Calculated properties

At the PET-OMat-S (machine-learned potential) level, Ni6PtGe4 [#156] shows a formation energy per atom of -0.23 eV per atom.
At the PBEsol level, NbIrCoAl [#131] shows a formation energy per atom of -0.45 eV per atom.
At the PBEsol level, AgCu4Sn [F-43m] shows a formation energy per atom of 0.01 eV per atom.
At the PET-OMat-S (machine-learned potential) level, Co3Cu2AgIn2 [#160] shows a formation energy per atom of 0.23 eV per atom.